First-principles data

At the r2SCAN meta-GGA level, a substitutional K impurity at the Zn site in ordered Mg0.25Zn0.75Se (space group P-43m) (alloy with ordered site occupancies) (remark: this charge state isn't settled) shows a distance from the K atom to its nearest neighbour, Se (charge 0) of 2.89 Å, a displacement of the K atom from the lattice site (charge 0) of 0.45 Å, a distance from the K atom to its nearest neighbour, Se (charge -1) of 2.90 Å and a displacement of the K atom from the lattice site (charge -1) of 0.37 Å. According to HSE06 hybrid DFT, a K_As center in arsenic triselenide (As₂Se₃) (space group C2/m) (Wyckoff position 4i, 3-fold coordinated by Se, average bond length 2.47 Å) has a distance from the K atom to its nearest neighbour, Se (charge 0) of 3.07 Å, a displacement of the K atom from the lattice site (charge 0) of 0.59 Å, a distance from the K atom to its nearest neighbour, Se (charge -2) of 3.10 Å and a displacement of the K atom from the lattice site (charge -2) of 0.78 Å.